MACE-MPA-0 (machine-learned potential) predicts that a neutral vacant vanadium site in C5 Ti2 V1 Zr2 (R-3m) (vs. pure elements, 40 atoms/cell) has an energy of formation of 6.14 eV.

GGA-PBEsol predicts that neutral antisite Ru on the Co sublattice (14-fold site) in Al5 Co3 Ru2 (P4/mmm) (vs. pure elements, 40 atoms/cell) has an energy of formation of -0.11 eV.